non-crystalline SiO₂ with 4.1 surface OH groups per square nanometer, reaction O-[C6H12BO2]* + MoO2Cl2 → O-MoOCl2(O[C6H12BO2])* at a full inhibitor layer of pinacolborane (bound by HBpin + H* → BC6H12O2* + H2; 2.8 per nm²), less one molecule per cell,, 1.45 nm² cell, gas at 10 Pa by transition-state theory on optB88-vdW//r2SCAN+rVV10 (remark: not checked against measurements; one patch of a glass that a learned potential made; the product can fall back, so it assumes a further step that takes 1 s; the slab has a lower form; with estimated vibrations) => log10 of the net turnover frequency in s⁻¹ at 250 °C, neglecting competing reactions -11.5, log10 of the net turnover frequency in s⁻¹ at 400 °C, neglecting competing reactions -12.0, log10 of the net turnover frequency in s⁻¹ at 550 °C, neglecting competing reactions -12.4
a-Si₃N₄ with 4.3 NH₂/nm² and 4.3 NH/nm², reaction CHO2* + H* → H2 + CO2* at a full inhibitor layer of HCOOH (bound by HCOOH + NH2* → CHO2* + NH3; 4.3 per nm²), 1.16 nm² cell by transition-state theory on rev-vdW-DF2//r2SCAN+rVV10 (remark: r2SCAN+rVV10 missed its lab check on layers' densities and losses; its edge-sharing tetrahedra may be unusually reactive; one patch of a glass that a learned potential made; the loss may only thin the layer; the slab has a lower form) => log10 of the net turnover frequency in s⁻¹ at 150 °C, neglecting competing reactions -25.6, log10 of the net turnover frequency in s⁻¹ at 250 °C, neglecting competing reactions -18.1, log10 of the net turnover frequency in s⁻¹ at 350 °C, neglecting competing reactions -13.0, log10 of the net turnover frequency in s⁻¹ at 450 °C, neglecting competing reactions -9.3
clean tungsten (110) surface, reaction SiH2(NEt2)2 → SiH(NEt2)2* + H* (SiH2(NEt2)2 = bis(diethylamino)silane) at a full inhibitor layer of aniline (bound by aniline → C6H6N* + ½ H2; 2.0 per nm²), 1.48 nm² cell, gas at 10 Pa by transition-state theory on rev-vdW-DF2//r2SCAN+rVV10 (remark: not checked against measurements; assumes that the H is carried off; from a constrained structure, not a true saddle; with estimated vibrations) => log10 of the net turnover frequency in s⁻¹ at 150 °C, neglecting competing reactions 4.3, log10 of the net turnover frequency in s⁻¹ at 250 °C, neglecting competing reactions 4.2, log10 of the net turnover frequency in s⁻¹ at 350 °C, neglecting competing reactions 4.2
clean ruthenium (0001) surface, reaction C2H5S* → C2H4 + SH* at a full inhibitor layer of ethanethiol (bound by EtSH → C2H5S* + ½ H2; 6.3 per nm²), 1.57 nm² cell by transition-state theory on optB88-vdW//r2SCAN+rVV10 (remark: r2SCAN+rVV10 missed its lab check on layers' densities and losses; a higher saddle may lie on the way; the loss may only thin the layer; the path was followed in a higher electronic state; the saddle covers only part of the step; with estimated vibrations) => log10 of the net turnover frequency in s⁻¹ at 150 °C, neglecting competing reactions -5.0, log10 of the net turnover frequency in s⁻¹ at 250 °C, neglecting competing reactions -1.5, log10 of the net turnover frequency in s⁻¹ at 350 °C, neglecting competing reactions 0.8, log10 of the net turnover frequency in s⁻¹ at 450 °C, neglecting competing reactions 2.5